At the LDA level, a sheet of SbSe2 in C2/m (1 layer) shows an average electron effective mass of 0.31 m₀.
At the HSE06 level, the (010) surface of Ba2NiB2O6 in C2/m (7.9 Å film) shows a computed band gap E_g of 3.84 eV.
At the HSE06 level, RbCaVCl6 in P312 shows a computed HOMO-LUMO gap of 2.843 eV and a maximum site-projected spin moment of 1.767 Bohr magnetons.
According to r2SCAN+D3(BJ), In4Ga2Te3Se3 in P3m1 has a lattice parameter along the a axis of 4.090 Å and a cell length c of 25.56 Å.
According to r2SCAN, the (010) face of Ag2CdGeSeTe3 in Cm (13.3 Å film) has a computed band gap E_g of 0.72 eV.
According to HSEsol, Sc2Pd3Al in P-3m1 has a mean density of states in a window of roughly ±0.4 eV centred on E_F of 0.426 states/eV per atom.
According to PET-OMat-S (machine-learned potential), Co4Ni3 in Immm has a G_VRH of 93.87 GPa, an E_VRH of 240.5 GPa, a Poisson's ratio (Hill) of 0.281, a polycrystalline longitudinal sound velocity of 5.840 km s⁻¹, an aggregate shear-wave velocity V_S of 3.223 km s⁻¹ and an elastic Debye temperature θ_D of 483.6 K.
At the r2SCAN level, the (001) face of Ca2ZnO3 in Immm (14.5 Å film) shows a computed E_g (direct) of 1.794 eV.
According to r2SCAN, SrMg6Al2 in P4/mmm has a mean density of states in a window of roughly ±0.4 eV centred on E_F of 0.415 states/eV per atom.
At the HSE03 level, CaLa2Zn in Immm shows a mean density of states in a window of roughly ±0.2 eV centred on E_F of 0.770 states/eV per atom and a mean Fermi velocity ⟨v_F⟩ of 3.864 10⁵ m/s.
At the r2SCAN level, Heusler TiCo2Ge shows a mean density of states in a window of roughly ±0.2 eV centred on E_F of 0.206 states/eV per atom, a mean Fermi velocity ⟨v_F⟩ of 4.288 10⁵ m/s, a spin polarization near E_F of 99.91 % and a maximum site-projected spin moment of 1.187 Bohr magnetons.
At the LDA level, Y2PdAg in Fm-3m (remark: doubtful: it includes the strain energy of another functional's geometry) shows a formation enthalpy of -0.58 eV per atom.
According to HISS, the (100) surface of BaMgAu2Zn in I-4m2 (6.5 Å film) has a mean density of states in a window of roughly ±0.2 eV centred on E_F of 0.360 states/eV per atom.
At the r2SCAN level, a (10-10)-oriented slab of LiTl2TiCl6 (about 12 Å thick (on the ordered crystal's own axes)) shows a maximum site-projected spin moment of 0.846 Bohr magnetons.
At the LDA level, a (0001)-oriented slab of BaPb3 (about 14 Å thick) shows a mean density of states in a window of roughly ±0.2 eV centred on E_F of 0.461 states/eV per atom.
At the HSE06 level, a selenium-for-aluminum substitution (Se_{Al}) (site 1 of 2) in SrAl4O7 in C2/c (1 in 8) (remark: doubtful: the result may have an error that comes from the set-up or the analysis) shows a maximum site-projected spin moment of 0.219 Bohr magnetons.